Simulation summary

compound	case	method	remark	result
amorphous Ga-Zn oxide (Ga:Zn = 1:2)	O atom (bonded to 1 Ga and 2 Zn at 1.81 to 1.98 Å), defect-free, quenched sample 1	HSE06 on r²SCAN geometries	such values missed their lab check; a learned potential made the glass; the sign means little, as η is near 1	¹⁷O quadrupolar coupling constant C_Q 4.33 MHz
InGaZnO₄ in the amorphous phase	O atom (bonded to 1 In, 1 Ga and 1 Zn at 1.82 to 2.10 Å), non-defective cell, melt-quench realization 6	DFT-r2SCAN	such values missed their lab check; a learned potential made the glass	¹⁷O quadrupolar coupling constant C_Q -3.19 MHz; quadrupole asymmetry parameter η 0.68
a-InGaZnO (In:Ga:Zn = 2:1:1)	O atom (bonded to 2 In and 1 Ga at 1.81 to 2.17 Å), non-defective cell, melt-quench realization 3	HSE06 on r²SCAN geometries	such values missed their lab check; a learned potential made the glass	¹⁷O quadrupolar coupling constant C_Q 5.16 MHz
a-InGaZnO (In:Ga:Zn = 1:2:1)	O atom (bonded to 1 In and 2 Ga at 1.84 to 2.24 Å), non-defective cell, melt-quench realization 3	HSE06 on r²SCAN geometries	such values missed their lab check; a learned potential made the glass	¹⁷O quadrupolar coupling constant C_Q 5.77 MHz